DFT results

Cu, substitutional Cr, substituted fraction x = 1/27 | r2SCAN | substitution energy: 0.68 eV
monoclinic Pt₄CuSn [C2/m], (100) surface plane, 6.6 Å thick film | BEEF-vdW | work function: 5.26 eV